{"formula": "surface reaction SiI2(a) → SiI(a) + I(a) on the Si termination of TaSi2(10-12) in the presence of 15.7 preadsorbed Si atoms per nm²", "case": "simulation cell of 1.53 nm² in the surface plane", "xc": "r2SCAN+rVV10//rev-vdW-DF2", "remark": "not checked against measurements; the surface itself rearranges; the layer rearranges into a lower form than its reference; the layer is metastable", "reaction energy with each species adsorbed separately [eV]": -0.42}
{"formula": "amorphous phase of TiSi2O6", "case": "one Kr atom, at one cell's bottleneck, in a ring of 3 Ti, 4 Si and 7 O atoms, centred 2.19 Å from the nearest atom of the undisturbed glass, closest contact Kr to O 2.66 Å", "xc": "r2SCAN+rVV10", "remark": "a learned potential made the glass", "jump length across the barrier [angstrom]": 6.5, "largest shift in position of a glass atom from before to after the hop [angstrom]": 0.8, "single-hop migration barrier from the shallower site (coarser settings) [eV]": 1.36, "diffusion barrier of that individual hop from its more stable site, with coarser settings [eV]": 1.58}
{"formula": "dissociation of adsorbed RhH(CO)4 into adsorbed Rh(CO)4 and H on H-precovered Rh(111) (9.9 H atoms per nm²)", "case": "simulation cell of 1.01 nm² in the surface plane", "xc": "harmonic transition-state theory on r2SCAN+rVV10//rev-vdW-DF2", "remark": "the same calculation in rev-vdW-DF2 missed its lab check on clean surfaces' barriers; an adsorbed state may be short-lived; it may split as it lands; the slab's lower magnetic state isn't used; may be too fast, as any rise to the separated fragments isn't counted", "log10 k_fwd (s⁻¹) at 200 °C": 13.0, "log10 k_fwd (s⁻¹) at 300 °C": 13.1, "log10 k_fwd (s⁻¹) at 400 °C": 13.1}
{"formula": "interstitial F in amorphous In-Zn oxide (In:Zn = 1:5)", "case": "at a site where it rests at charge -1 as a fluoride ion, with F bonded to Zn at 1.96 Å, Zn at 2.04 Å, Zn at 2.10 Å, Fermi level at the conduction band minimum, against ½F2", "xc": "HISS", "remark": "a learned potential made the glass; not checked against measurements; one site in one model", "formation energy of the defect in the -1 charge state [eV]": -3.39}